compound  case  functional  remark  result
180° (110) wall between ferroelectric domains of Pca21 orthorhombic Hf0.5Zr0.5O2  with the tetragonal pattern reversed and the polar layers shifted by half a cell, cations ordered in planes that alternate along c  r2SCAN+rVV10  not checked against measurements; the cell's two walls differ  γDW 757.2 mJ/m²; areal energy barrier for the whole domain wall to move by one step, oxygen not leaving its cation tetrahedron 149.1 mJ/m²; E_crit for rigid DW motion (0 K, O remaining in its cation tetrahedron) 7.8 MV/cm
180° (100) wall between ferroelectric domains of Pca21 orthorhombic ZrO2  tetragonal pattern unchanged, polar layers kept in register, +1% biaxial strain in the plane normal to the polar axis  LDA on r2SCAN+rVV10 geometries  not checked against measurements  γDW 201.7 mJ/m²; areal energy barrier for the whole domain wall to move by one step, oxygen not leaving its cation tetrahedron 85.2 mJ/m²
the 180° domain wall on (100) in polar orthorhombic (Pca21) HfO2  with the tetragonal pattern reversed and the polar layers in register, strained across the polar axis by 0% along a and +3% along b  DFT-PBEsol  not checked against measurements  γDW 301.7 mJ/m²; barrier for the whole domain wall to move one step, with oxygen crossing the cation plane 28.0 mJ/m²; ΔP across the domain wall (oxygen crossing the cation plane) 136.6 μC cm⁻²